Q: What does r2SCAN meta-GGA give for orthorhombic Co₄Rh₅Pt [Amm2, orthorhombic]?
A: The rigidity modulus is 90 GPa and the E is 239 GPa.

Task: estimate the r2SCAN meta-GGA result for orthorhombic TaNb₃C₄ [Cmmm, orthorhombic].
Answer: rigidity modulus 219 GPa and E 535 GPa

Task: estimate the r2SCAN meta-GGA result for triclinic Na₄WO₅ [P1̄, triclinic].
Answer: rigidity modulus 48 GPa and E 117 GPa

Q: What does r2SCAN meta-GGA give for cubic Co₆NiPt [Fm3̄m, cubic]?
A: The rigidity modulus is 87 GPa and the E is 230 GPa.